DFT results

Within PET-OMat-S (machine-learned potential), SiGe in P-6m2 (uniaxial [11-20] strain of +1.6%) is found to have an energy relative to the unstrained cell of 2.059 meV/atom and a uniaxial stress, positive in tension of 1.925 GPa.
Within MACE-MPA-0+D3(BJ) (machine-learned potential), Ga2NP in Pm (-1% biaxial strain in the (100) plane) is found to have an energy relative to the unstrained cell of 1.402 meV/atom and a mean in-plane stress, positive in tension of -1.468 GPa.